Calculated properties

Crystal & Functional & Remark & Result \\
\hline
SiGe (90.625% Ge)/SiGe (84.375% Ge) heterojunction, (001) orientation, at the in-plane lattice constant of Si & HSE06 + SOC & - & conduction-band edge of Si$_{0.15625}$Ge$_{0.84375}$ above that of Si$_{0.09375}$Ge$_{0.90625}$ -0.0282 eV; valence-band edge of Si$_{0.09375}$Ge$_{0.90625}$ above that of Si$_{0.15625}$Ge$_{0.84375}$ 0.0674 eV; calculated energy gap of Si$_{0.09375}$Ge$_{0.90625}$ 0.513 eV; calculated energy gap of Si$_{0.15625}$Ge$_{0.84375}$ 0.552 eV \\
PbZrO3/BiScO3 on BiScO3(001) & a dielectric-dependent hybrid + SOC & this method failed a lab check: barrier for electrons & conduction-band edge of BiScO$_3$ above that of PbZrO$_3$ 0.117 eV \\